Simulation summary

compound  symmetry  system  method  result
Ni3Pt4Co2(100) slab  C2/m  12.2 Å film  PBEsol+DMFT  largest lasting moment of a d shell in the paramagnet 1.831 μB; largest instantaneous moment of a d shell 1.990 μB; mass enhancement of the quasiparticles 3.400
Sn5Mg3O8  Pm  neutral vacant Sn site (Vac_Sn) (site 3 of 5), 32-atom cell, from the pure elements  r2SCAN+D3(BJ)  formation energy 2.11 eV
CuNiIrBa(11-20) slab  R3m  4.2 Å film  rMS-RPBEl  work function 3.66 eV
Ir3Rh  P4/mmm  neutral Ir vacancy (next to 12 Ir), 32-atom cell, Ir-rich  r2SCAN meta-GGA  formation energy 1.69 eV